Formula & Space group & Method & Result \\
\hline
Al$_2$CuFeRh$_4$ & No. 123 & DFT-r2SCAN & CIELAB lightness 80; CIELAB red-green coordinate a* 0.00; color parameter b* 2; C* 2 \\
AgMg$_2$Sn & No. 11 & DFT-r2SCAN & real permittivity ε′ at 633 nm -5.8; imaginary part of the dielectric function at 633 nm 25 \\
MnSiTa & No. 62 & DFT-r2SCAN & net spin moment 0.69 μB per atom \\
As$_2$Ni$_8$P & No. 12 & DFT-r2SCAN & shear modulus G 49.9 GPa; modulus of elasticity 138 GPa; lateral contraction ratio ν 0.38; calculated density 8.64 g/cc; bulk modulus B 191 GPa; universal anisotropy index A^U 1.1 \\
NaLuFeO3 & Cmcm & r²SCAN+U & electron effective mass along b 0.60 m_0; m$_e$*[100] 0.69 m_0; electron mass parallel to the c-axis 0.80 m_0 \\
Rb2U2S5 & Cmce & r²SCAN+rVV10 & average partial charge on rubidium by Bader partitioning 0.81 e; average partial charge on uranium by Bader partitioning 2.09 e; average partial charge on sulfur by Bader partitioning -1.16 e \\
Pt3Bi4 & C2/m & DFT-r2SCAN & CIELAB lightness 85; CIELAB red-green coordinate a* 0.00; color parameter b* 7; C* 7 \\
NiPt$_2$Sc$_2$Zn & No. 72 & DFT-r2SCAN & CIELAB lightness 81; CIELAB red-green coordinate a* -2; color parameter b* 2; C* 3 \\
BaHf$_4$Se$_8$ & No. 166 & r²SCAN+rVV10 & principal component of the electric field gradient at the barium site -7.93 ×10²¹ V/m²; EFG asymmetry (Ba) 0.00; magnitude of the Ba quadrupole coupling constant 45.3 MHz; highest-frequency Ba NQR line 22.6 MHz \\
O$_{25}$P$_6$Sn$_5$ & No. 148 & DFT-r2SCAN & average QTAIM atomic volume of Sn 10.8 Å^3; average QTAIM atomic volume of P 2.7 Å^3; average QTAIM atomic volume of O 16.8 Å^3 \\
AsFrSr & No. 129 & DFT-HSE06 & theoretical E$_g$^dir 1.52 eV; theoretical band gap with SOC 1.32 eV; theoretical direct band gap with SOC 1.44 eV \\
Cl$_6$NaTl$_2$V & No. 12 & DFT-HSE06 & largest magnitude of the magnetisation integrated over one V-centred atomic sphere 1.75 Bohr magnetons \\